DFT results

formula & symmetry & case & theory & remark & result \\
\hline
wurtzite AlN & P63mc & As on Al's site, charge -2, As relaxed off the site, no free-carrier scattering, 1e20 defects/cm³, 300 K, relaxation-time approximation & r2SCAN + T-matrix and Boltzmann transport & this method missed its lab check on dopants that give free carriers; the defect's scattering is probably a little low & phonon frequency at 50% cumulative lattice thermal conductivity 3.7 THz; phonon mean-free-path threshold below which 50% of heat conduction occurs 62 nm \\
Si-terminated bare CoSi2(111) surface (outermost trilayer Si-Co-Si) & - & C atom (bonded to H, 2 C and Mg; one of 3 alike) of intact adsorbed MgCp2, adsorbed at a surface density of 0.91 × 10¹⁴ per cm² & RPBE ΔSCF on r2SCAN+rVV10 geometries & not checked against measurements; partly dissociated, with a bond stretched by over 18% & core-level C 1s binding-energy shift (relative to C bonded to H, 2 C and Mg in gaseous MgCp2, after adding the adsorbate-free surface's work function) -0.30 eV \\
oxidation of the Si-Si bond in the silicon cluster model Si(SiH3)2(OH)-SiH3 by H2O2 in aqueous solution & - & reactants plus 2 explicit H2O, etchant conc. 1 M, multistep oxidative route & ωB97M-V/C-PCM//B3LYP-D4 & this method missed its lab check; in ωB97M-V/SMD it lies below a neighboring minimum, so is no barrier from that side & free energy of TS1 with respect to the isolated reactants at 25 °C (Si–O formation with 2 H transfers) 96.0 kJ mol⁻¹ \\
H⁺ bound to O at the 180° (100) domain wall in orthorhombic Pca2_1 Hf0.5Zr0.5O2 & - & with the tetragonal pattern reversed and the polar layers in register, cations ordered in planes that alternate along c, charge +1, defect at (0.25, 0.75, 0.25) of the non-polar parent's cell, 3-fold O site, one defect per 51 Å² of wall & r2SCAN on r2SCAN+rVV10 geometries & not checked against measurements; uncorrected for its images' field, which can attract the wall & E_bind (defect–wall, positive when attractive) 0.360 eV; absolute value of the defect energy difference between the two domains 0.003 eV \\
a-SiO2 slab with 4.1 surface OH per nm² & - & reaction [C2H3O2]* + AlMe3 → Me* + [C2H3O2]AlMe2 (AlMe3 = trimethylaluminium) at a full inhibitor layer of acetic acid (bound by AcOH + OH* → C2H3O2* + H2O; 3.4 per nm²), less one molecule per cell,, 1.45 nm² of surface per supercell & HSE06-D3(BJ)//r2SCAN+rVV10 & not checked against measurements; one patch of a glass that a learned potential made; the slab has a lower form & reaction energy before product desorption, relative to the separated reactants -1.61 eV; net reaction energy with reactants and products at infinite separation -1.04 eV \\
HBr adsorbed on bare C54-TiSi2(001) & - & coverage 0.64 per nm², reacted: split into Br (on Ti) and H (on Si and Ti), 1 Br-H bond opened & r2SCAN+rVV10 & not checked against measurements; the thin slab distorts; the surface is metastable, as it has a lower form; other products may be lower & reaction energy for chemisorption from the gas, with reaction at the surface (negative = exothermic) -2.46 eV \\
Al(C2H5)2(EtCp) adsorbed on Al/Ni-terminated NiAl(110) & - & - & rev-vdW-DF2 & this method missed its lab check on binding energies; a bond is so stretched that an adsorbate may be little more than its pieces; some starts fell apart, so it may be short-lived & adsorption free energy in the harmonic approximation at 200 °C and 10 Pa 0.06 eV; adsorption free energy in the harmonic approximation at 300 °C and 10 Pa 0.36 eV; adsorption free energy in the harmonic approximation at 400 °C and 10 Pa 0.67 eV \\
amorphous phase of In-Ga-Zn-O with 1:1:4 cation stoichiometry & - & Zn atom (bonded to 4 O; 2.64 Å from the defect) at interstitial H (charge +1; as a hydroxyl; nearest metals Zn at 2.3 Å, Zn at 2.4 Å, Zn at 2.4 Å, In at 2.5 Å and Zn at 2.6 Å) & DFT (r2SCAN) & not checked against measurements; a learned potential made the glass; includes a lasting rearrangement of the glass; without the cell's charged background, about 0.2 eV higher per unit of positive charge; with the core hole its sign may differ & Zn 1s XPS binding energy shift (initial-state approximation) referenced to the mean of all Zn sites in the defect-free film 0.03 eV; initial-state contribution to the Zn 1s binding energy shift, referenced to the same atom with no defect present 0.11 eV \\